Q: What does DFT (PBE) give for pyrochlore Lu2Zr2O7 (Fd-3m)?
A: The bulk modulus is 167 GPa.

Q: What does DFT (PBEsol) give for ScNbO4 (P21) (on the lattice of AlNbO4)?
A: The hole mass (harmonic mean over directions) is 1.664 m_e.